Calculated properties

HfS₆Se₂Sn₃, two-dimensional (2D) nanosheet; DFT (r2SCAN) (remark: doubtful: it includes the strain energy of another functional's geometry); mixing energy relative to isostructural HfSn₃Se₈ and HfSn₃S₈ sheets: 7.645 meV/atom